Computed values

r2SCAN+DMFT at 600 K, paramagnetic gives CoAs2O6 [P-31m] (double counting: following, kelvin: 600) a DMFT spectral gap in the paramagnetic state of 3.5 eV, a largest long-lived local moment along one axis in paramagnetic DMFT of 2.89 μ_B and a maximum instantaneous local moment along a single axis (DMFT) of 2.91 μ_B. PBEsol+DMFT at 600 K, paramagnetic gives CaCu3Fe2Sb2O12 [Pn-3] (double counting: following, kelvin: 600) a DMFT spectral gap in the paramagnetic state of 3.3 eV, a largest long-lived local moment along one axis in paramagnetic DMFT of 4.71 μ_B and a maximum instantaneous local moment along a single axis (DMFT) of 4.74 μ_B.